Computed values

At the r²SCAN on HSE06 geometries level, interstitial As in zinc-blende GaAs in F-43m (charge 0, spin 1/2, about Cs symmetry, nucleus: As with 3 Ga at 2.35 to 2.73 Å and 1 As at 2.38 Å, part of the defect and with the most spin) shows a ⁷⁵As NQCC of -151 MHz and a spin density integrated over the atom's Voronoi cell of 0.392 electrons.